Task: estimate the r²SCAN result for ScOsO4 in P-421m.
Answer: volume 11.4 Å³/atom

Task: estimate the r2SCAN+U result for RbLiFe2O4 in P6322.
Answer: volume 15.8 Å³/atom

Q: What does r²SCAN give for ScZrN in P3m1?
A: The volume is 15.4 Å³/atom.

Q: What does r²SCAN give for Sr3Tm2Si5 in P21/m?
A: The volume is 24.4 Å³/atom.

Q: What does r2SCAN+rVV10 give for Ti2MoAs5 in C2/m?
A: The volume is 17.6 Å³/atom.

Task: estimate the r2SCAN+U+rVV10 result for Rb7Mn2I11 in C2/c.
Answer: volume 46.4 Å³/atom

Q: What does r2SCAN+U give for CaTiP2O6 in P21?
A: The volume is 12.9 Å³/atom.

Task: estimate the r²SCAN result for Ca7Ni13 in P-6m2.
Answer: volume 15.8 Å³/atom